Calculated properties

r2SCAN+rVV10 predicts that the coincidence interface of Ru(0001) with Si-terminated 3C-SiC(111) (domain-matched at 4:3 surface unit cells, 30° twist, SiC carrying strains of 1.4% and 1.4%) (remark: not checked against measurements; an idealized interface) has a W$_{sep}$ for cleavage within the Ru, interfacial Ru layer left on the interface of 5.92 J m⁻².